Computed values

DFT (r2SCAN) gives the tetragonal Li2ClF (110) surface (space group P4/mmm) (7.1 Å thick film) an electron affinity of 0.7 eV.

DFT-PBE gives the orthorhombic In3Al2As2Sb3 (100) surface (space group Imm2) (8.9 Å thick film) an electron affinity of 4.0 eV.